RPBE + transition-state theory with a kT/h prefactor run on regular Si-O bond adjacent to the SiO2/Si(001) interface, 0.7 Å into the amorphous SiO2 from interface 1, total charge 0, reaction: among the atoms of Si-O + HF, a step that breaks F-H and forms Si-F and O-H (remark: one path at one site in one model; a more direct path may be much lower; not checked against measurements) finished: log10 of the zero-point-corrected reverse rate per second (at 125 °C) = 9.0, log10 of the zero-point-corrected reverse rate per second (at 400 °C) = 10.8
r²SCAN+rVV10 run on S_O near the a-HfO2/monolayer MoS2 interface, site in the amorphous HfO2 film, 0.9 Å off interface 2, CN = 3 (Hf) (remark: one site in one model; one charge is only metastable; a nearby site is lower; a lower state of another sort isn't counted; includes a wider rearrangement of the stack; not converged with the cell's size; the same calculation in HSE06 missed its lab check) finished: transition level above valence band of monolayer MoS2 (+3/+2) = -0.28 eV
r²SCAN+rVV10 run on vacuum-separated Hf0.5Zr0.5O2 (010) slab containing 6 cation planes and constructed from the antipolar orthorhombic structure (space group Pbca), orientation given in the axes of a 10.0 × 5.2 × 5.1 Å cell, Hf planes alternating with Zr planes, 2 HF per surface, in-plane cell area 51 Å² (remark: not checked against measurements; sensitive to the arrangement of H; the k-mesh can miss a band edge) finished: ionisation energy (face with the higher vacuum level) = 7.63 eV, ionisation energy (face with the lower vacuum level) = 7.55 eV, electron affinity (face with the higher vacuum level) = 3.33 eV, electron affinity (face with the lower vacuum level) = 3.26 eV, calculated band gap (counting any surface states) = 4.29 eV
binary-encounter-Bethe (BEB) theory on G0W0 levels//ωB97X-D3(BJ) run on gaseous HfCpMe2, name: (cyclopentadienyl)dimethylhafnium (remark: not checked against measurements) finished: peak total electron-impact ionization cross section = 24.7 Å², electron energy at the peak of the ionization cross section = 67 eV
HISS run on wurtzite aluminium nitride, nitrogen–aluminum divacancy (Va_N–Va_Al), spin magnetic moments of 1 and 0 μB in charge states -1 and -2, respectively (remark: a lower electronic state was found; such values missed their lab check) finished: relaxation energy (charge -1, from the geometry of charge -2) = 1.21 eV, Huang Rhys factor (charge -1, from the geometry of charge -2) = 28, effective phonon energy (charge -1, along the -1/-2 configuration coordinate) = 38 meV, relaxation energy (charge -2, from the geometry of charge -1) = 1.30 eV, Huang Rhys factor (charge -2, from the geometry of charge -1) = 26, effective phonon energy (charge -2, along the -1/-2 configuration coordinate) = 45 meV
r²SCAN ΔSCF on r²SCAN+rVV10 geometries run on bare C54-TiSi2(001), Br atom (bonded to Ti of the surface; one of 2 alike) of reacted Br2 (split into 2 × Br (on Ti)), coverage 0.64 per nm² (remark: its lab check passed, but had no case like this; the thin slab distorts; the surface is metastable, as it has a lower form; other products may be lower) finished: core-level Br 3d5/2 binding energy (from the Fermi level, calibrated to one measured line) = 68.44 eV
r²SCAN+rVV10 run on β-Si3N4(0001) with 6.0 NH2 and 6.0 NH per nm², band of the scissor of NH2 bonded to Hf (mixed with the scissor of NH2 bonded to Hf and Si; 3 modes per cell) at the reacting site before the step N-H* + N-Hf(NH2)3* → (N)2Hf(NH2)2* + NH3 (earlier: HfCl4 binds at N-H and loses Cl as HCl, then NH3 replaces the grafted group's Cl with NH2, releasing HCl (three times)), 1.5 nm² cell finished: share of the named motion in the band = 59 %
ωB97M-V/SMD//B3LYP-D4 run on water-induced Ge–Si bond scission in aqueous GeH2(SiH3)-SiH3 (a molecular model of SiGe), adduct-free direct route in pure H₂O, 4 explicit waters in addition to the reactants (remark: this method missed its lab check; a structure keeps a stray imaginary mode; ωB97M-V's barriers for Ge and SiGe are far above those from measured etch rates) finished: Gibbs energy barrier at 25 °C (largest rise from the reactants or any minimum reached first) = 196.8 kJ/mol, log10 of the Eyring rate per bond in s⁻¹ (25 °C, in pure water) = -21.7
HISS run on V_O near the interfaces of a HfO2/SiO2 bilayer on Si(001), amorphous SiO2 at its second interface with HfO2 (interface 3), 1.7 Å into the SiO2, Si coordination 2 (remark: one site in one model; one charge is only metastable; the same calculation in HSE06 missed its lab check) finished: transition level above valence band of Si (+1/0) = -0.72 eV
r²SCAN on r²SCAN+rVV10 geometries run on uncovered (110) face of tungsten, C atom (bonded to 3 H and Al, and to W of the surface) of intact adsorbed AlMe2(OiPr), adsorbed at a surface density of 0.88 × 10¹⁴ per cm² (remark: at best metastable, as a reacted form is lower) finished: Bader charge of C (ground state) = -0.76 e, Bader charge of C (with the core hole, counting its charge) = -1.42 e, adsorbate's gain of Bader electrons with the core hole (which overstates the charge transfer) = 0.73
rev-vdW-DF2 run on atomic fluorine adsorbed on the aluminum-terminated (100) surface of NiAl, 1.5 F/nm², most stable site finished: largest displacement of a host atom = 0.18 Å, strain energy of the host lattice = 0.10 eV
a collision-limit estimate on r²SCAN-D4//PBE0-D3(BJ) run on gas-phase reaction LaCp2(OtBu) → LaCp2 + OtBu (remark: not checked against measurements) finished: log10 of an upper bound on the high-pressure rate constant in s⁻¹ (200 °C) = -31.0, log10 of an upper bound on the high-pressure rate constant in s⁻¹ (300 °C) = -22.2, log10 of an upper bound on the high-pressure rate constant in s⁻¹ (400 °C) = -16.0
r²SCAN+rVV10 run on clean m-HfO2(001), F atom (in F4Mo; bonded to Mo; F-Mo 1.86 Å) of reacted MoF6 (split into F4Mo (on Hf and O) and 2 × F (on Hf)), adsorbed at a surface density of 0.95 × 10¹⁴ per cm² (remark: the surface is metastable, as it has a lower form; other products may be lower) finished: height above the adsorbate-free surface's top heavy atom = 2.0 Å
r²SCAN+rVV10 run on wurtzite-type ZnO with cadmium substituted on 25% of the cation sites, (0001) layer under equibiaxial strain of +3%, one Zn36Cd12O48 special quasi-random cell, domain-wall-free polarity inversion through the h-BN-like layered structure finished: volume per cation site (at the transition state) = 23.88 Å³, c/a ratio (at the transition state) = 1.380, calculated band gap (at the transition state) = 0.98 eV
r2SCAN run on In-Ga-Zn oxide (amorphous, 3:1:1 metal atomic ratio), In atom (bonded to 5 O; to 6 O without the defect; 2.43 Å from the defect) at an O vacancy (charge 0; the missing O was bonded to 3 In and 1 Zn; nearest metals In at 1.8 Å, In at 2.1 Å, Zn at 2.4 Å, In at 2.4 Å and Ga at 2.9 Å) (remark: such values missed their lab check, which had only other elements; a learned potential made the glass) finished: quadrupole coupling C_Q of ¹¹⁵In = -240 MHz, field-gradient asymmetry η = 0.34
HSE06 run on θ-aluminum(III) oxide, complex formed by a vacant O site and Al-site Ga (Va_O–Ga_Al), most stable configuration of each charge state (remark: the supercell may bias an open shell's anisotropy; not checked against measurements) finished: slope of the formation energy with tensile biaxial strain in the (001) plane (charge -1, Fermi level at the valence band top) = -3 meV/%, slope of the formation energy with tensile strain under uniaxial stress along [100] (charge -1, Fermi level at the valence band top) = -27 meV/%
harmonic transition-state theory on r²SCAN+rVV10//rev-vdW-DF2 run on dissociation of adsorbed CH3OH into adsorbed CH3O and H on CH2CHCH2-precovered Rh(211) (2.8 CH2CHCH2 per nm²), in-plane cell area 1.07 nm² (remark: the same calculation in rev-vdW-DF2 missed its lab check on clean surfaces' barriers; any barrier to entering the layer is left out; the slab's lower magnetic state isn't used) finished: log10 of the reaction probability per collision from the gas (300 °C, if the layer doesn't block it) = -2.2
optB86b-vdW run on 6-layer WSe2 with AbA BcB AbA BcB CaC BcB stacking, registry given bottom first, anions in caps (remark: not checked against measurements; sensitive to the choice of valence shells) finished: interlayer binding energy (per interface) = 24.85 meV/Å²
DD-RSH-CAM run on 2H-molybdenum(IV) telluride, Mo-site Er (Er_Mo) (remark: this charge state isn't settled) finished: distance from the Er atom to its nearest neighbour, Te (charge -3) = 2.90 Å, displacement of the Er atom from the lattice site (charge -3) = 0.00 Å
rev-vdW-DF2 run on the reaction CH3CH* → CH3* + CH* on Hf/N-terminated HfN(100) (remark: not checked against measurements) finished: reaction energy (each species adsorbed separately) = 0.23 eV
r²SCAN+rVV10 run on hexagonal wurtzite Zn0.67Mg0.33O with 2.08% anion-site S doping, unstressed, one Zn32Mg16O47S SQS, uniform polarity inversion across the flat-layer hexagonal state (remark: not checked against measurements) finished: switching barrier = 61.8 meV per formula unit, energy of the reversed state relative to the start, with the dopants left in place = 7.5 meV per formula unit, spontaneous polarization (half the charge switched along c) = 81.2 μC/cm²
RPBE run on Sb 4-atom cluster supported on TiN(111) with a complete NH layer occupying the next layer of N sites, lowest-energy structure found, unreacted with the surface (remark: the same calculation in r2SCAN+rVV10 missed its lab check; the intact adatom is only metastable; another search's cluster is lower in this method; an idealized termination) finished: binding energy per atom against isolated adatoms (positive if bound) = 1.99 eV, energy to detach one atom as an isolated adatom = 3.20 eV
optB88-vdW on rev-vdW-DF2 geometries run on bare Pt(111), ordered monolayer of the phosphonic acid C8H19O3P (R-PO(OH)2 → RPO3* + H2, R = octyl), 4.28 molecules per nm², 2 per cell (remark: this kind of calculation missed its lab check; such changes were mostly too negative; noisy by about 0.05 eV) finished: change in work function on coating = -1.51 eV
HSE06 run on ordered AlSb0.125As0.875 (F-43m, cubic), Al-site Co (Co_Al), ordered alloy, 16e site, first shell of 3 As and 1 Sb atoms, mean neighbour distance 2.49 Å (remark: less sure for a partly filled d or f shell; this method missed its lab check) finished: transition level above valence band (0/-1) = 0.49 eV, transition level below conduction band (0/-1) = 1.17 eV
rev-vdW-DF2 run on carbon occupying one sulfur site in a single layer of 2H-MoS2 in vacuum with both in-plane lattice constants reduced by 2% (remark: such values missed their lab check) finished: transition level above valence band (0/-1) = 1.21 eV, transition level below conduction band (0/-1) = 0.60 eV, transition level relative to the vacuum level (0/-1) = -4.86 eV, transition level above valence band (-1/-2) = 2.39 eV, transition level below conduction band (-1/-2) = -0.58 eV, transition level relative to the vacuum level (-1/-2) = -3.67 eV
LAK + Landauer transport run on W at the Σ11 (332)[1-10] STGB of Cu (fcc), occupying Cu lattice sites, 3.34 solutes per nm² (remark: the same calculation in r2SCAN missed its lab check on pure metals' clean boundaries; may not be converged) finished: specific resistance added to the clean boundary's = 0.392 fΩ m², specific resistance = 0.579 fΩ m², mean electron reflection probability = 39.4 %, Landauer conductance per area = 0.6799 ×10¹⁵ S/m²
PBEsol run on Co diffusion along the Σ = 5 symmetrical [001] tilt boundary on the (310) plane in body-centred cubic Nb (remark: the same calculation in r2SCAN missed its lab check; metastable, as the host can rebuild around the defect) finished: activation energy including any defect formation (along [001]) = 0.13 eV, activation energy including any defect formation (along [1-30]) = 0.13 eV, activation energy in the easiest direction minus the bulk's = -2.12 eV, activation energy in the easiest direction minus the bulk's, plus the segregation energy = -2.29 eV
r²SCAN ΔSCF on r²SCAN+rVV10 geometries run on chlorine-passivated Si(100)-2×1 surface with a single Cl on every dimer atom, N atom (in C6H18AlN3; bonded to 2 C and Al; one of 2 alike) of reacted Al(NMe2)3 (turned into C6H18AlClN3 (with Cl from the slab, on Si)), adsorbed at a surface density of 0.85 × 10¹⁴ per cm² (remark: not checked against measurements; other products may be lower) finished: core-level N 1s binding-energy shift (relative to N bonded to 2 C and Al in gaseous Al(NMe2)3) = -1.19 eV, initial-state part of the N 1s shift (relative to N bonded to 2 C and Al in gaseous Al(NMe2)3) = 0.00 eV, final-state (screening) part of the N 1s shift (relative to N bonded to 2 C and Al in gaseous Al(NMe2)3) = -1.19 eV
RPBE run on dangling bond on a Si atom bonded to three N, near the SiO2/Si3N4 interface, 6.8 Å into the amorphous Si3N4 from interface 1, total charge 0, reaction: Si-H → bare Si + H on a nearby anion (remark: one path at one site in one model; not checked against measurements) finished: forward barrier = 2.37 eV, reverse barrier = 0.55 eV, reaction energy (final less initial state) = 1.82 eV
HSE06 on r²SCAN geometries run on a-InGaZnO4 (cooling rate 270 K/ps), H on metal at an O vacancy holding one H (charge -1; with two electrons trapped on metals) (remark: such values missed their lab check, which had only other elements; a learned potential made the glass; most sites may ionize in a larger cell; some sites aren't minima in HSE06; some sites include a lasting rearrangement of the glass; most sites are probably less stable than at charge +1) finished: size of the quadrupole coupling C_Q of ²H (mean over the 3 sites where it's bonded to 2 Zn) = 0.070 MHz
PBE0-D3(BJ)//ωB97X-D3(BJ) run on gas-phase ion-pair formation e⁻ + PtCpMe3 → PtCpMe2⁺ + CH3⁻ + e⁻ (remark: not checked against measurements) finished: thermochemical threshold energy at 0 K = 9.15 eV
HSE06 run on vacant As site close to the coherent, pseudomorphic In0.5Ga0.5P/GaAs(001) interface, 4.9 Å from interface 1 on the GaAs side, site with 4 Ga neighbors (remark: one site in one model; a metastable level; the defect moves or rebonds away from this site; not converged with the cell's size; this method missed its lab check; includes rebonding) finished: vertical level above valence band of GaAs (charge -1 to -2) = 1.63 eV, relaxation energy after the vertical transition (charge -1 to -2) = 0.46 eV, vertical level above valence band of GaAs (charge -2 to -1) = 0.38 eV, relaxation energy after the vertical transition (charge -2 to -1) = 0.79 eV, mass-weighted displacement ΔQ between the charge states (-1/-2) = 18.7 amu^½ Å